crystal, space group, case, theory, remark, mean atomic volume [Å3/atom]
KIrS2, R3m, -, MS0, -, 20.1
CaCdGa3, I-4m2, -, AM05, -, 20.5
MnAu4, C2/m, -, CHGNet 0.3.0 (machine-learned potential), not the ground state, 17.4
ZrTaSeTe3, P3m1, -, vdW-DF3-opt2, -, 26.9
ScCoIr2B2, Cccm, -1% (010) biaxial strain, GAM, -, 11.8
Si2CGe, P-4m2, -, SG4, -, 14.8
Rb5AuO2Te, P4/mmm, -, HSE06, -, 34.3
zincblende BeTe, -, +1% (111) biaxial strain, GGA-PBEsol, -, 22.4
Ti4IrAg, P4/mmm, -, HSE06, -, 16.3
ordered Cd0.5Zn0.5S0.5Se0.5, P63mc, -, PET-MAD-S 1.6 (machine-learned potential), -, 24.0
CsCdP, P-6m2, -, r²SCAN, -, 32.8
Mg2NbPd3, P4/mmm, -, r²SCAN, -, 15.8
HfFeIrIn, F-43m, +2.4% (110) biaxial strain, r²SCAN+rVV10, -, 16.3
ScNi4Al, Cmmm, -, r²SCAN, -, 13.0
NbRh2Sn, I4/mmm, -, optPBE-vdW, -, 16.6
LiVF6, Fm-3m, -, r²SCAN+SOC, -, 13.5